The ($\mathrm{Pt_{Si}}$–$\mathrm{Se_{Si}}$) defect complex in diamond cubic silicon (charge +2, atom: Se with 3 Si at 2.44 to 2.46 Å and 1 Pt at 2.52 Å, part of the defect) was studied in r2SCAN ΔSCF (remark: such values missed their lab check, which had only other elements; one k-point can split like atoms by about 0.3 eV), where its initial-state part of the Se 3d shift (relative to Se on Si's site at charge 0) equals 0.78 eV.